{"formula": "step Mo((CH₃)₃CN)2(N(CH₃)₂)2* ⟶ Mo((CH₃)₃CN)2(N(CH₃)₂)* + N(CH₃)₂* over Mo(321) bearing 9.0 × 10¹⁴ NH cm⁻²", "case": "lateral cell area: 1.67 nm²", "xc": "optB88-vdW//rev-vdW-DF2", "remark": "the same calculation in rev-vdW-DF2 missed its lab check on clean surfaces' barriers; the layer rearranges into a higher form than its reference, and a lower one may exist; the search may have missed a lower arrangement of the layer", "coverage-induced shift of the transition-state energy from its clean-surface value, both relative to the gas phase [eV]": 2.34}